Calculated properties

Within r2SCAN+rVV10+SOC, La₂Pd₃NiGa₂ (P3m1, No. 156) is found to have a D(E) averaged from about 0.4 eV below to about 0.4 eV above E_F of 0.572 states/eV per atom.
Zr₄Co₃NiBi₄ (P4̄3m, No. 215) was studied in r2SCAN, where its D(E) averaged from about 0.4 eV below to about 0.4 eV above E_F equals 0.353 states/eV per atom, its Hill shear modulus equals 65.93 GPa, its E_Hill equals 168.6 GPa, its enthalpy of mixing ΔH_mix from the F4̄3m end members ZrNiBi and ZrCoBi equals 1.130 meV per atom, its Poisson's ratio (Voigt–Reuss–Hill average) equals 0.279 and its longitudinal sound velocity v_l (polycrystalline) equals 4.631 km s⁻¹.